Simulation summary

orthorhombic Sr4Ru2CoNiSi4 (Fmm2, No. 42) by r2SCAN+rVV10 → density of states within about 0.4 eV of the Fermi level 0.535 states/eV per atom
triclinic CuNiPt2 (P-1, No. 2) by PBEsol+DMFT → largest lasting moment of a d shell in the paramagnet 0.357 μB, largest instantaneous moment of a d shell 1.058 μB, mass enhancement of the quasiparticles 1.482